1. Sc4Bi3Se (space group Cmmm): r²SCAN elongation of the Wulff polyhedron 1.13, equilibrium crystal shape (ECS) flatness 1.003, percentage of total facet area from the dominant form in the equilibrium morphology 69 %, average surface energy γ_avg of the Wulff particle 0.45 J/m², E_f of a 5 nm nanoparticle -0.944 eV atom⁻¹, sphericity (Wulff construction) 0.80
2. Sc2Ge (space group Pnma): r²SCAN elongation of the Wulff polyhedron 1.07, equilibrium crystal shape (ECS) flatness 1.06, percentage of total facet area from the dominant form in the equilibrium morphology 23 %, average surface energy γ_avg of the Wulff particle 1.375 J/m², E_f of a 5 nm nanoparticle -0.519 eV atom⁻¹, sphericity (Wulff construction) 0.96
3. Co(SCN)2 (space group C2/m): r2SCAN+rVV10 elongation of the Wulff polyhedron 2.92, equilibrium crystal shape (ECS) flatness 1.37, percentage of total facet area from the dominant form in the equilibrium morphology 33 %, average surface energy γ_avg of the Wulff particle 0.20 J/m², E_f of a 5 nm nanoparticle 0.162 eV atom⁻¹, sphericity (Wulff construction) 0.72
4. LiTi3Te6 (space group P-3m1): r2SCAN+rVV10 elongation of the Wulff polyhedron 1, equilibrium crystal shape (ECS) flatness 2.55, percentage of total facet area from the dominant form in the equilibrium morphology 54 %, average surface energy γ_avg of the Wulff particle 0.35 J/m², E_f of a 5 nm nanoparticle -0.799 eV atom⁻¹, sphericity (Wulff construction) 0.78